Simulation summary

compound & symmetry & theory & result \\
\hline
PtO2 & Pa-3 & r²SCAN & calculated minimum direct band gap 0.49 eV \\
In$_2$MoO$_6$ & P4$_2$/mnm, No. 136 & r²SCANh & calculated minimum direct band gap 2.18 eV; calculated E$_{gap}$ with SO coupling 2.18 eV; D$_{calc}$ 6.39 g/cc \\
HgMo$_2$Te$_4$ & P$\bar{3}$m1, No. 164 & HSE06 & calculated minimum direct band gap 1.26 eV \\
Ba6CaI2F12 & P-6 & r²SCAN & calculated minimum direct band gap 5.23 eV \\
Ag$_8$MnIn$_7$Te$_{12}$Se$_3$I & P1, No. 1 & HSE06 & calculated minimum direct band gap 1.07 eV \\
Ba$_6$Si$_2$O$_9$S & Fm$\bar{3}$m, No. 225 & HSE06 & calculated minimum direct band gap 4.84 eV \\
Ba$_3$SrGa$_2$Sb$_2$O$_{12}$ & R3m, No. 160 & r²SCAN & calculated minimum direct band gap 2.71 eV \\
CsLaMgTe3 & Cmcm & HSE06 & calculated minimum direct band gap 2.69 eV; D$_{calc}$ 4.52 g/cc; energy relative to competing phases -6 meV atom⁻¹ \\